Calculated properties

bare Cu(110) facet, reaction ZnEt2 → ZnEt* + Et* (dissociative adsorption), periodic surface cell, 1.08 nm² by r2SCAN+rVV10 -> transition-state interatomic distance of the Zn–C bond broken in the reaction 2.52 Å, lower bound on the magnitude of the imaginary frequency at the transition state 64 cm^-1
Mo-Al compound Mo$_{3}$Al (Pm$\bar{3}$n), diffusion of interstitial B by r2SCAN (remark: not checked against measurements) -> E$_{m}$ (3D diffusion, without ZPE) 0.61 eV, ZPE-corrected migration barrier for 3D diffusion 0.57 eV
encounter complex for gas-phase conversion of TaH$_{3}$Br$_{2}$ and AlH$_{3}$ into TaH$_{4}$Br and AlH$_{2}$Br by ligand exchange, singlet state by ωB97X-D3(BJ) -> entropy relative to the separated reactants at 298 K and 1 bar -156.2 J/(mol K), Ta···Al separation in the additional bonding contact between the reactants 2.77 Å, Mayer bond order of the additional Ta–Al bond between the two reactants 0.49, H···Al separation in the additional bonding contact between the reactants 1.73 Å, Mayer bond order of the additional H–Al bond between the two reactants 0.39, Hirshfeld group charge Q of the atoms originating from the first reactant 0.03 e
reaction Sc(Me-amd)Cp2* → Sc(cyclo[CCHCHCHCH])(Me-amd)(Cp)* + H* on Al/Sc-terminated Al3Sc(111) precovered with 2.5 CH3CH(CH2)CH3 per nm², 2.03 nm² cell, Me-amd: N,N'-dimethylacetamidinate by r2SCAN+rVV10//rev-vdW-DF2 (remark: the same calculation in rev-vdW-DF2 missed its lab check on clean surfaces' barriers; any barrier to entering the layer is left out) -> apparent activation barrier, referenced to the gas-phase reactant 0.04 eV
beta-Si3N4 (P63/m), B on Si's site next to a vacancy of N, on the N site with 3 Si neighbours at a mean 1.73 Å, net spin 0 μB at charge 0 and 1 μB at charge -1 by r2SCAN (remark: one charge is never the lowest (negative U); such values missed their lab check) -> lattice relaxation energy in charge state 0, starting from the relaxed structure of charge state -1 0.83 eV, Huang–Rhys S of the final charge state 0 after a vertical transition at the geometry of charge state -1 16, effective vibrational energy ħΩ of the charge 0 state along the 0/-1 configuration coordinate 43 meV, lattice relaxation energy in charge state -1, starting from the relaxed structure of charge state 0 0.74 eV, Huang–Rhys S of the final charge state -1 after a vertical transition at the geometry of charge state 0 15, effective vibrational energy ħΩ of the charge -1 state along the 0/-1 configuration coordinate 41 meV
amorphous In-Ga-Zn-O (In:Ga:Zn = 1:1:2), O atom (neighbours Ga at 1.84 Å (which has 4 O), Ga at 1.88 Å (4 O), Zn at 1.95 Å (4 O)), melt-quench model no. 7, without defects, 1 eV smearing, energy calibration from the experimental ZnO peak position by r2SCAN with a full core hole (remark: such values missed their lab check; a learned potential made the glass) -> O K-edge XANES onset energy at σ = 0.25 Mb 532.46 eV, normalized first moment of the O K-edge XAS spectrum over 528–548 eV 538.74 eV, X-ray absorption peak energy E$_{p}$ (O K edge, 1st of 3 peaks) 534.6 eV, E$_{peak}$ (O K-edge XAS, 2nd of 3 peaks) 537.6 eV, O K-edge photoabsorption peak location (no. 3 of 3) 540.9 eV
InN(10$\bar{1}$0) surface without adsorbates, reaction SiH4(g) → SiH3* + H* (dissociative adsorption; SiH3 goes to the In atom and H to the N atom) at two top atoms that face each other across a trough (bare In and bare N), periodic surface cell, 1.61 nm² by transition-state theory on r2SCAN+rVV10 (remark: this method missed its lab check on barriers; a lower path may exist) -> decadic logarithm of the rate per available site in 1/s, from the gas phase over the barrier, at 1 Torr and 400 °C 3.4, decadic logarithm of the rate per available site in 1/s, from the gas phase over the barrier, at 1 Torr and 550 °C 3.4, decadic logarithm of the rate per available site in 1/s, from the gas phase over the barrier, at 1 Torr and 700 °C 3.5, log10 k (s⁻¹) for barrier crossing from the adsorbed state, 400 °C 9.7, log10 k (s⁻¹) for barrier crossing from the adsorbed state, 550 °C 10.2, log10 k (s⁻¹) for barrier crossing from the adsorbed state, 700 °C 10.5
α-cristobalite SiO2(101) with 4.9 single silanols per nm², band of the bend of OH bonded to Hf and Si (one mode per cell) at the reacting site after the step O-H* + Hf(OEt)4 → O-Hf(OEt)3* + EtOH, 1.6 nm² cell by PBEsol (remark: such values missed their lab check in r2SCAN+rVV10; the product may have lower forms) -> ω$_{harm}$ 843 cm^-1
monoclinic HfO2 (P21/c), Ca on Hf's site next to N on O's site, charge -2, spin 1/2, on the O site with 4 Hf at a mean 2.20 Å, about C1 symmetry, nucleus: O with 3 Hf at 2.11 to 2.16 Å and 1 Ca at 2.28 Å, 2.76 Å from the atom with the most spin by PBEsol on HSE06 geometries -> ¹⁷O hyperfine coupling (A$_{xx}$ + A$_{yy}$ + A$_{zz}$)/3 -8.03 MHz, anisotropic part b of the ¹⁷O hyperfine interaction (A∥ = a$_{iso}$ + 2b) -4.77 MHz, ¹⁷O nuclear quadrupole coupling e²Qq/h 1.52 MHz, site spin magnetisation (Voronoi-cell integration) 0.028 electrons
gas-phase dissociative electron attachment e⁻ + ScCl2(NMe2) → ScCl(NMe2) + Cl⁻ by ωB97M-V//ωB97X-D3(BJ) (remark: not checked against measurements) -> 0 K thermochemical threshold energy 1.80 eV
θ_O = 0.5 ML on Mo(110), threefold hollow sites, (2×1), band of the bend of SH bonded to three Mo (the lower in wavenumber of 2 such; one mode per cell) at the reacting site after the step H2S → SH* + H* (H2S dissociates at a bond to H), supercell cross-section 1.1 nm² by PBEsol (remark: such values missed their lab check in r2SCAN+rVV10; the product may have lower forms) -> ω$_{harm}$ 453 cm^-1
amorphous In-Ga oxide (In:Ga = 1:2), Ga atom (bonded to 5 O; to 4 O without the defect; 3.91 Å from the defect) at interstitial H (charge -1; as H on metal; nearest metals Ga at 1.7 Å, In at 1.9 Å, Ga at 3.0 Å, Ga at 3.3 Å and In at 3.3 Å) by r2SCAN (remark: not checked against measurements; a learned potential made the glass; usually not the lowest form at this charge; without the cell's charged background, about 0.2 eV higher per unit of positive charge; with the core hole its sign may differ) -> initial-state gallium 1s core-electron binding energy minus its mean value in the film without defects -0.20 eV, initial-state gallium 1s core-electron binding energy minus that of the same atom without the defect -0.15 eV
amorphous In-Zn oxide (In:Zn = 1:3), O atom (neighbours Zn at 1.92 Å (which has 4 O), Zn at 1.94 Å (4 O), In at 2.08 Å (5 O), Zn at 2.08 Å (4 O); 2.96 Å from the defect) at an O vacancy holding one H (charge +1; as H on metal; the missing O was bonded to 1 In and 3 Zn; nearest metals Zn at 1.8 Å, In at 2.1 Å, Zn at 2.5 Å, Zn at 2.6 Å and Zn at 2.9 Å) by HSE06 on r2SCAN geometries (remark: such values missed their lab check; a learned potential made the glass) -> ¹⁷O quadrupole coupling constant (C_Q) -3.31 MHz, electric field gradient asymmetry parameter 0.34
hexagonal GaN, B–B complex (B$_\text{Ga}$–B$_\text{Ga}$), charge +1, C1 symmetry, local vibrational mode: the 3rd highest of 13 found about its light atoms, mostly of atoms other than the defect's B and B by PBEsol at r2SCAN's lattice (remark: further local modes may be missing) -> harmonic vibrational wavenumber 799 cm^-1
single N-for-S substitution in a freestanding 2H-MoS$_{2}$ monolayer strained in plane to ε$_{xx}$ = ε$_{yy}$ = −2% by dielectric-dependent range-separated hybrid r2SCAN (remark: a charge is only barely stable; such values missed their lab check) -> trap level E$_{t}$ − E$_{v}$ (+/0) 0.10 eV, trap depth E$_{c}$ − E$_{t}$ (+/0) 2.91 eV, vacuum-referenced (+1/0) charge transition level -6.47 eV
gaseous PH(CF3), name: hydrido(trifluoromethyl)phosphorus by G0W0@ωB97X-D3(BJ)//ωB97X-D3(BJ) (remark: not checked against measurements) -> binding energy of occupied level 13 counted down from the HOMO, degenerate levels counted once 23.9 eV, binding energy of occupied level 14 counted down from the HOMO, degenerate levels counted once 24.0 eV, binding energy of occupied level 15 counted down from the HOMO, degenerate levels counted once 38.2 eV, binding energy of occupied level 16 counted down from the HOMO, degenerate levels counted once 40.9 eV
amorphous-phase Al$_{2}$O$_{3}$ with a clean, unfunctionalized surface, etch step PF3(g) → F (on 1 Al) + PF2 (on 1 O) (PF3 breaking its P-F bond), supercell cross-section 1.11 nm² by r2SCAN+rVV10 (remark: one patch of a glass that a learned potential made; so low a frequency is only rough) -> transition-state imaginary frequency ν‡ (lower limit) 171 cm^-1
tungsten carbide W$_{2}$C (P$\bar{3}$1m), In at an interstitial site (In$_\text{i}$) by r2SCAN -> QTAIM atomic charge q(In) 0.36 e, In site moment, m(In) 0 Bohr magnetons, defect relaxation volume 18.7 Å3, nearest In–C separation 2.34 Å, nearest In–W separation 2.56 Å
AlH3 adsorbed on Al-terminated NiAl(100) by rev-vdW-DF2 -> adsorption-induced change in zero-point energy 0.1 eV, Bader charge on the adsorbate (net) -1.47 e, work function change upon adsorption at one adsorbate per 1.0 nm² 0.03 eV, wavenumber of the stiffest harmonic adsorbate mode 1393 cm^-1
vitreous La$_{2}$Si$_{2}$O$_{7}$, one Ar atom, most favorable site in one cell, center to nearest glass atom 2.63 Å before insertion, shortest contact after insertion 2.80 Å for Ar–O by rev-vdW-DF2 on r2SCAN+rVV10 geometries (remark: not checked against measurements; a learned potential made the glass) -> E$_{sol}$ (vs. free gas, < 0 if bound) 0.25 eV
InGaZnO4 (P2/m), N on O's site next to W on In's site, Ga and Zn ordered in rows, charge +1, spin 1/2, on the In site with 6 O at a mean 2.19 Å and the O site with 1 Ga and 3 In at a mean 2.15 Å, about Cs symmetry, nucleus: O with 1 Ga at 1.96 Å and 3 In at 2.18 to 2.22 Å, 4.09 Å from the atom with the most spin, mean of 2 alike by r2SCAN on HSE06 geometries (remark: sensitive to the k-mesh; in a test radical the isotropic part was over 25% off the all-electron value) -> ¹⁷O hyperfine coupling (A$_{xx}$ + A$_{yy}$ + A$_{zz}$)/3 -10.4 MHz, anisotropic part b of the ¹⁷O hyperfine interaction (A∥ = a$_{iso}$ + 2b) -1.37 MHz
Ru–ring bond cleavage in Ru(cyclo[CH$_{2}$CHCHCHCHCH])(C$_{6}$H$_{6}$)* yielding Ru(C$_{6}$H$_{6}$)* and cyclo[CH$_{2}$CHCHCHCHCH]* on an Al/Ru-terminated RuAl(110) slab by harmonic transition-state theory on r2SCAN+rVV10//rev-vdW-DF2 (remark: the same calculation in rev-vdW-DF2 missed its lab check on barriers; the slab's lower magnetic state isn't used) -> log10 of the site-normalized backward rate constant in s⁻¹ at unit coverages, 300 °C -1.0
rhombohedral perovskite LaAlO$_{3}$, vacancy–N complex (V$_\text{Al}$–N$_\text{O}$), charge +2, atom: Al with 5 O at 1.78 to 1.88 Å, 3.6 Å from the defect by r2SCAN ΔSCF (remark: such values missed their lab check, which had only other elements) -> Al 2p core-level binding energy shift from the defect-free crystal 0.43 eV, Al 2p BE shift due to initial-state effects, relative to the perfect lattice 0.43 eV, final-state term of the Al 2p CLS (referenced to the defect-free bulk) 0.00 eV
C-type Y$_{2}$O$_{3}$, Fe atom occupying an Y lattice site (Fe$_\text{Y}$), Wyckoff 8a site, 6-fold coordinated by O, mean neighbour distance 2.28 Å by r2SCAN with HSE06 band edges (remark: this method missed its lab check on levels) -> zero-phonon line for hole capture in charge state -1 3.64 eV, E$_{rel}$ (h⁺ capture at q = -1) 1.19 eV, mean phonon energy E$_{ph}$ for capture of a hole by the -1 charge state 51 meV, lower bound on the electron–phonon coupling strength (Huang–Rhys S) for hole capture at defect charge -1 23.3, classical energy barrier for hole capture by multiphonon emission at charge -1 1.25 eV, full width at half maximum of the emission band at 300 K for hole capture at charge -1 0.67 eV